Relaxed structures from a DFT study of Ni(EtCp) adsorbed on Al-terminated Ni2Al3(10-11)

They can include metastable forms and reference structures, such as a clean host or a free molecule. Learned potentials proposed many of the starting structures, and made any amorphous part.

A slab (Al60C7H9Ni31), relaxed in rev-vdW-DF2 with the first 50 atoms held:
107
Lattice="11.7163 0 0 -5.5533 10.3166 0 0 0 27.5" pbc="T T F"
Al 5.361 1.13 6
Al 1.908 3.193 6
Al -1.546 5.256 6
Al 6.716 7.32 6
Al 3.262 9.383 6
Al 2.685 0.572 6.108
Al 8.154 1.882 6.054
Al -0.769 2.635 6.108
Al 4.7 3.946 6.054
Al 7.493 4.698 6.108
Al 1.246 6.009 6.054
Al 4.039 6.762 6.108
Al -2.208 8.072 6.054
Al 0.585 8.825 6.108
Al 6.055 10.136 6.054
Ni 9.837 0.777 7.418
Ni 6.383 2.841 7.418
Ni 2.929 4.904 7.418
Ni -0.524 6.967 7.418
Ni -3.978 9.031 7.418
Ni 7.162 0.221 7.528
Ni 3.708 2.284 7.528
Ni 0.254 4.348 7.528
Ni -3.2 6.411 7.528
Ni 5.063 8.474 7.528
Al 2.598 0.427 8.839
Al -0.856 2.49 8.839
Al 7.407 4.553 8.839
Al 3.953 6.617 8.839
Al 0.499 8.68 8.839
Al 5.391 1.179 8.892
Al 8.184 1.932 8.946
Al 1.937 3.243 8.892
Al 4.73 3.995 8.946
Al -1.517 5.306 8.892
Al 1.276 6.059 8.946
Al 6.746 7.369 8.892
Al -2.178 8.122 8.946
Al 3.292 9.433 8.892
Al 6.085 10.185 8.946
Ni 7.074 0.074 10.257
Ni 3.62 2.138 10.257
Ni 0.166 4.201 10.257
Ni -3.287 6.264 10.257
Ni 4.975 8.328 10.257
Ni 0.945 1.582 10.366
Ni 9.207 3.645 10.366
Ni 5.753 5.708 10.366
Ni 2.299 7.771 10.366
Ni -1.155 9.835 10.366
Al 8.1 1.796 11.635
Al 4.644 3.866 11.637
Al -2.251 7.985 11.637
Al 6.002 10.046 11.64
Al 2.611 0.442 11.706
Al -0.838 2.521 11.724
Al 7.415 4.572 11.707
Al 1.192 5.918 11.659
Al 3.971 6.641 11.714
Al 0.512 8.707 11.714
Al 5.41 1.222 11.766
Al 1.959 3.277 11.788
Al -1.496 5.341 11.786
Al 6.774 7.407 11.764
Al 3.314 9.47 11.768
Ni 0.832 1.394 13.175
Ni 9.092 3.451 13.18
Ni 2.979 4.994 13.244
Ni 5.659 5.521 13.191
Ni -0.469 7.054 13.245
Ni 2.193 7.592 13.208
Ni -1.275 9.664 13.193
Ni 9.879 0.847 13.273
Ni 6.41 2.927 13.264
Ni -3.918 9.097 13.266
Al 7.974 1.61 14.405
Al 4.51 3.688 14.42
Al -2.347 7.783 14.419
Al 5.908 9.865 14.42
Al 2.699 0.651 14.469
Al 5.334 1.114 14.472
Al -0.77 2.63 14.49
Al 1.846 3.206 14.514
Al 7.551 4.748 14.47
Al -1.512 5.209 14.505
Al 1.128 5.812 14.481
Al 4.079 6.797 14.48
Al 6.709 7.293 14.469
Al 0.603 8.882 14.477
Al 3.252 9.353 14.476
Ni 0.165 4.221 15.99
H 9.836 1.298 17.118
H 8.762 3.62 17.239
C 0.774 5.442 17.603
H -1.396 6.037 17.644
H 1.289 6.4 17.554
H 2.461 3.956 17.713
C 1.392 4.155 17.71
C -0.644 5.25 17.665
C 0.355 3.181 17.839
C -0.913 3.851 17.825
H 0.507 2.109 17.943
C 9.444 3.246 18.027
C 9.426 1.72 18.051
H 8.399 1.343 18.159
H 10.021 1.322 18.887
H 9.031 3.632 18.977

A slab (Al60C7H9Ni31), relaxed in rev-vdW-DF2 with the first 50 atoms held:
107
Lattice="11.7163 0 0 -5.5533 10.3166 0 0 0 27.5" pbc="T T F"
Al 5.361 1.13 6
Al 1.908 3.193 6
Al -1.546 5.256 6
Al 6.716 7.32 6
Al 3.262 9.383 6
Al 2.685 0.572 6.108
Al 8.154 1.882 6.054
Al -0.769 2.635 6.108
Al 4.7 3.946 6.054
Al 7.493 4.698 6.108
Al 1.246 6.009 6.054
Al 4.039 6.762 6.108
Al -2.208 8.072 6.054
Al 0.585 8.825 6.108
Al 6.055 10.136 6.054
Ni 9.837 0.777 7.418
Ni 6.383 2.841 7.418
Ni 2.929 4.904 7.418
Ni -0.524 6.967 7.418
Ni -3.978 9.031 7.418
Ni 7.162 0.221 7.528
Ni 3.708 2.284 7.528
Ni 0.254 4.348 7.528
Ni -3.2 6.411 7.528
Ni 5.063 8.474 7.528
Al 2.598 0.427 8.839
Al -0.856 2.49 8.839
Al 7.407 4.553 8.839
Al 3.953 6.617 8.839
Al 0.499 8.68 8.839
Al 5.391 1.179 8.892
Al 8.184 1.932 8.946
Al 1.937 3.243 8.892
Al 4.73 3.995 8.946
Al -1.517 5.306 8.892
Al 1.276 6.059 8.946
Al 6.746 7.369 8.892
Al -2.178 8.122 8.946
Al 3.292 9.433 8.892
Al 6.085 10.185 8.946
Ni 7.074 0.074 10.257
Ni 3.62 2.138 10.257
Ni 0.166 4.201 10.257
Ni -3.287 6.264 10.257
Ni 4.975 8.328 10.257
Ni 0.945 1.582 10.366
Ni 9.207 3.645 10.366
Ni 5.753 5.708 10.366
Ni 2.299 7.771 10.366
Ni -1.155 9.835 10.366
Al 8.1 1.796 11.636
Al 4.644 3.866 11.637
Al -2.251 7.985 11.637
Al 6.003 10.046 11.64
Al 2.611 0.442 11.706
Al -0.838 2.521 11.724
Al 7.415 4.572 11.707
Al 1.192 5.918 11.659
Al 3.971 6.641 11.714
Al 0.512 8.707 11.715
Al 5.41 1.222 11.766
Al 1.959 3.277 11.788
Al -1.496 5.341 11.787
Al 6.774 7.407 11.765
Al 3.314 9.47 11.767
Ni 0.832 1.393 13.175
Ni 9.092 3.451 13.18
Ni 2.979 4.994 13.244
Ni 5.659 5.521 13.191
Ni -0.469 7.053 13.246
Ni 2.193 7.592 13.208
Ni -1.275 9.664 13.193
Ni 9.879 0.847 13.273
Ni 6.41 2.927 13.264
Ni -3.917 9.097 13.266
Al 7.975 1.611 14.406
Al 4.51 3.688 14.419
Al -2.346 7.783 14.419
Al 5.908 9.864 14.419
Al 2.699 0.651 14.469
Al 5.335 1.113 14.472
Al -0.769 2.63 14.49
Al 1.847 3.205 14.514
Al 7.552 4.748 14.47
Al -1.512 5.209 14.506
Al 1.129 5.811 14.481
Al 4.079 6.797 14.479
Al 6.71 7.292 14.469
Al 0.603 8.882 14.478
Al 3.252 9.353 14.476
Ni 0.166 4.22 15.99
H 9.905 1.245 17.127
H 8.779 3.544 17.236
C 0.752 5.449 17.606
H 1.247 6.418 17.558
H 2.468 3.997 17.71
C 1.395 4.175 17.709
C -0.662 5.228 17.669
H -1.431 6 17.651
C 0.379 3.179 17.836
C -0.902 3.824 17.824
H 0.554 2.11 17.937
C 9.468 3.189 18.026
C 9.485 1.663 18.057
H 8.467 1.263 18.166
H 10.087 1.283 18.896
H 9.046 3.569 18.973

A slab (Al60C7H9Ni31), relaxed in rev-vdW-DF2 with the first 50 atoms held:
107
Lattice="11.7163 0 0 -5.5533 10.3166 0 0 0 27.5" pbc="T T F"
Al 5.361 1.13 6
Al 1.908 3.193 6
Al -1.546 5.256 6
Al 6.716 7.32 6
Al 3.262 9.383 6
Al 2.685 0.572 6.108
Al 8.154 1.882 6.054
Al -0.769 2.635 6.108
Al 4.7 3.946 6.054
Al 7.493 4.698 6.108
Al 1.246 6.009 6.054
Al 4.039 6.762 6.108
Al -2.208 8.072 6.054
Al 0.585 8.825 6.108
Al 6.055 10.136 6.054
Ni 9.837 0.777 7.418
Ni 6.383 2.841 7.418
Ni 2.929 4.904 7.418
Ni -0.524 6.967 7.418
Ni -3.978 9.031 7.418
Ni 7.162 0.221 7.528
Ni 3.708 2.284 7.528
Ni 0.254 4.348 7.528
Ni -3.2 6.411 7.528
Ni 5.063 8.474 7.528
Al 2.598 0.427 8.839
Al -0.856 2.49 8.839
Al 7.407 4.553 8.839
Al 3.953 6.617 8.839
Al 0.499 8.68 8.839
Al 5.391 1.179 8.892
Al 8.184 1.932 8.946
Al 1.937 3.243 8.892
Al 4.73 3.995 8.946
Al -1.517 5.306 8.892
Al 1.276 6.059 8.946
Al 6.746 7.369 8.892
Al -2.178 8.122 8.946
Al 3.292 9.433 8.892
Al 6.085 10.185 8.946
Ni 7.074 0.074 10.257
Ni 3.62 2.138 10.257
Ni 0.166 4.201 10.257
Ni -3.287 6.264 10.257
Ni 4.975 8.328 10.257
Ni 0.945 1.582 10.366
Ni 9.207 3.645 10.366
Ni 5.753 5.708 10.366
Ni 2.299 7.771 10.366
Ni -1.155 9.835 10.366
Al 8.102 1.792 11.641
Al 4.647 3.86 11.633
Al 1.19 5.929 11.638
Al 6.012 10.049 11.637
Al 2.611 0.454 11.714
Al -0.843 2.505 11.706
Al 7.425 4.585 11.725
Al 3.96 6.635 11.706
Al -2.262 7.982 11.659
Al 0.517 8.704 11.714
Al 5.413 1.217 11.768
Al 1.956 3.284 11.767
Al -1.495 5.341 11.786
Al 6.765 7.404 11.788
Al 3.32 9.47 11.764
Ni 0.824 1.409 13.194
Ni 9.094 3.458 13.175
Ni 5.637 5.513 13.181
Ni -0.475 7.056 13.245
Ni 2.206 7.585 13.19
Ni -3.922 9.118 13.245
Ni -1.261 9.655 13.209
Ni 9.898 0.844 13.266
Ni 6.426 2.909 13.273
Ni 2.956 4.991 13.266
Al 8.01 1.616 14.423
Al 4.515 3.664 14.397
Al 1.058 5.755 14.422
Al 5.914 9.841 14.417
Al 2.705 0.632 14.477
Al 5.356 1.096 14.478
Al -0.757 2.711 14.47
Al 1.875 3.179 14.474
Al 7.491 4.693 14.491
Al -1.607 5.268 14.509
Al 4.1 6.816 14.465
Al 6.755 7.271 14.507
Al -2.326 7.875 14.481
Al 0.624 8.857 14.481
Al 3.251 9.359 14.468
Ni -3.287 6.281 15.991
H 5.916 3.77 17.024
H 5.264 6.231 17.307
C -2.459 7.35 17.616
H -1.788 8.206 17.57
H -1.049 5.596 17.687
C -2.068 5.975 17.693
C -3.888 7.401 17.696
H 7.221 8.305 17.686
C 8.46 5.189 17.82
C 7.326 6.067 17.838
H 8.429 4.106 17.913
C 5.596 4.201 17.989
H 4.52 4.006 18.1
C 5.887 5.698 18.051
H 6.122 3.651 18.783
H 5.571 6.091 19.034

A slab (Al60C7H9Ni31), relaxed in rev-vdW-DF2 with the first 50 atoms held:
107
Lattice="11.7163 0 0 -5.5533 10.3166 0 0 0 27.5" pbc="T T F"
Al 5.361 1.13 6
Al 1.908 3.193 6
Al -1.546 5.256 6
Al 6.716 7.32 6
Al 3.262 9.383 6
Al 2.685 0.572 6.107
Al 8.154 1.882 6.054
Al -0.769 2.635 6.107
Al 4.7 3.946 6.054
Al 7.493 4.698 6.107
Al 1.246 6.009 6.054
Al 4.039 6.762 6.107
Al -2.208 8.072 6.054
Al 0.585 8.825 6.107
Al 6.055 10.136 6.054
Ni 9.837 0.777 7.418
Ni 6.383 2.841 7.418
Ni 2.929 4.904 7.418
Ni -0.524 6.967 7.418
Ni -3.978 9.031 7.418
Ni 7.162 0.221 7.528
Ni 3.708 2.284 7.528
Ni 0.254 4.348 7.528
Ni -3.2 6.411 7.528
Ni 5.063 8.474 7.528
Al 2.598 0.427 8.839
Al -0.856 2.49 8.839
Al 7.407 4.553 8.839
Al 3.953 6.617 8.839
Al 0.499 8.68 8.839
Al 5.391 1.179 8.892
Al 8.184 1.932 8.946
Al 1.937 3.243 8.892
Al 4.73 3.995 8.946
Al -1.517 5.306 8.892
Al 1.276 6.059 8.946
Al 6.746 7.369 8.892
Al -2.178 8.122 8.946
Al 3.292 9.433 8.892
Al 6.085 10.185 8.946
Ni 7.074 0.074 10.257
Ni 3.62 2.138 10.257
Ni 0.166 4.201 10.257
Ni -3.287 6.264 10.257
Ni 4.975 8.328 10.257
Ni 0.945 1.582 10.366
Ni 9.207 3.645 10.366
Ni 5.753 5.708 10.366
Ni 2.299 7.771 10.366
Ni -1.155 9.835 10.366
Al 8.098 1.803 11.637
Al 1.203 5.921 11.637
Al -2.258 7.982 11.636
Al 5.999 10.047 11.64
Al 2.615 0.455 11.719
Al -0.849 2.509 11.705
Al 4.646 3.854 11.662
Al 7.423 4.577 11.715
Al 3.967 6.644 11.715
Al 0.512 8.694 11.705
Al 5.413 1.215 11.785
Al 1.958 3.278 11.787
Al -1.488 5.343 11.766
Al 6.768 7.406 11.769
Al 3.311 9.476 11.765
Ni 0.831 1.394 13.171
Ni 6.433 2.931 13.246
Ni 9.113 3.458 13.194
Ni 2.985 4.99 13.245
Ni 5.645 5.528 13.213
Ni 2.18 7.6 13.19
Ni -1.27 9.641 13.176
Ni 9.867 0.863 13.266
Ni -0.462 7.033 13.265
Ni -3.938 9.098 13.273
Al 7.964 1.621 14.418
Al 1.11 5.721 14.42
Al -2.361 7.788 14.408
Al 5.887 9.88 14.42
Al 2.679 0.568 14.476
Al 5.302 1.139 14.502
Al -0.706 2.685 14.468
Al 1.947 3.147 14.511
Al 4.58 3.746 14.49
Al 7.535 4.74 14.478
Al -1.548 5.226 14.471
Al 4.051 6.813 14.481
Al 6.694 7.297 14.48
Al 0.605 8.903 14.464
Al 3.244 9.363 14.469
Ni 3.627 2.131 15.986
H -0.935 9.351 17.185
H -2.675 9.283 17.507
C 3.745 0.904 17.741
H 5.904 1.524 17.685
C 4.854 1.812 17.69
C 2.92 3.081 17.743
C 4.348 3.152 17.692
H 4.946 4.062 17.711
H 1.536 1.312 17.813
C 2.552 1.701 17.769
H 2.237 3.926 17.772
C -1.728 9.73 17.857
H -1.387 8.172 19.344
C -1.438 9.269 19.291
H -0.48 9.673 19.647
H -2.224 9.61 19.981

A slab (Al60C7H9Ni31), relaxed in rev-vdW-DF2 with the first 50 atoms held:
107
Lattice="11.7163 0 0 -5.5533 10.3166 0 0 0 27.5" pbc="T T F"
Al 5.361 1.13 6
Al 1.908 3.193 6
Al -1.546 5.256 6
Al 6.716 7.32 6
Al 3.262 9.383 6
Al 2.685 0.572 6.108
Al 8.154 1.882 6.054
Al -0.769 2.635 6.108
Al 4.7 3.946 6.054
Al 7.493 4.698 6.108
Al 1.246 6.009 6.054
Al 4.039 6.762 6.108
Al -2.208 8.072 6.054
Al 0.585 8.825 6.108
Al 6.055 10.136 6.054
Ni 9.837 0.777 7.418
Ni 6.383 2.841 7.418
Ni 2.929 4.904 7.418
Ni -0.524 6.967 7.418
Ni -3.978 9.031 7.418
Ni 7.162 0.221 7.528
Ni 3.708 2.284 7.528
Ni 0.254 4.348 7.528
Ni -3.2 6.411 7.528
Ni 5.063 8.474 7.528
Al 2.598 0.427 8.839
Al -0.856 2.49 8.839
Al 7.407 4.553 8.839
Al 3.953 6.617 8.839
Al 0.499 8.68 8.839
Al 5.391 1.179 8.892
Al 8.184 1.932 8.946
Al 1.937 3.243 8.892
Al 4.73 3.995 8.946
Al -1.517 5.306 8.892
Al 1.276 6.059 8.946
Al 6.746 7.369 8.892
Al -2.178 8.122 8.946
Al 3.292 9.433 8.892
Al 6.085 10.185 8.946
Ni 7.074 0.074 10.257
Ni 3.62 2.138 10.257
Ni 0.166 4.201 10.257
Ni -3.287 6.264 10.257
Ni 4.975 8.328 10.257
Ni 0.945 1.582 10.366
Ni 9.207 3.645 10.366
Ni 5.753 5.708 10.366
Ni 2.299 7.771 10.366
Ni -1.155 9.835 10.366
Al 8.101 1.793 11.641
Al 4.646 3.86 11.633
Al 1.19 5.929 11.637
Al 6.012 10.049 11.637
Al 2.611 0.454 11.714
Al -0.843 2.505 11.706
Al 7.425 4.585 11.725
Al 3.96 6.635 11.706
Al -2.262 7.982 11.659
Al 0.516 8.704 11.715
Al 5.413 1.217 11.768
Al 1.956 3.285 11.767
Al -1.495 5.341 11.786
Al 6.765 7.404 11.787
Al 3.32 9.471 11.764
Ni 0.823 1.41 13.194
Ni 9.094 3.458 13.176
Ni 5.637 5.513 13.18
Ni -0.476 7.056 13.245
Ni 2.205 7.585 13.19
Ni -3.922 9.118 13.244
Ni -1.261 9.655 13.209
Ni 9.898 0.844 13.267
Ni 6.425 2.91 13.273
Ni 2.955 4.991 13.265
Al 8.009 1.615 14.423
Al 4.516 3.667 14.398
Al 1.057 5.753 14.421
Al 5.914 9.843 14.418
Al 2.704 0.631 14.477
Al 5.355 1.097 14.477
Al -0.757 2.712 14.47
Al 1.876 3.179 14.473
Al 7.49 4.693 14.492
Al -1.608 5.269 14.511
Al 4.1 6.815 14.466
Al 6.753 7.272 14.506
Al -2.326 7.875 14.481
Al 0.624 8.858 14.48
Al 3.252 9.358 14.468
Ni -3.289 6.283 15.991
H 5.968 3.709 17.052
H 5.258 6.161 17.281
C -2.492 7.375 17.615
H -1.839 8.245 17.57
H -1.046 5.651 17.698
C -2.073 6.009 17.699
C -3.922 7.396 17.689
H 7.168 8.287 17.674
C 8.472 5.199 17.825
C 7.319 6.053 17.834
H 8.462 4.115 17.92
C 5.63 4.151 18.005
C 5.886 5.655 18.041
H 4.558 3.933 18.111
H 6.161 3.628 18.816
H 5.551 6.061 19.013
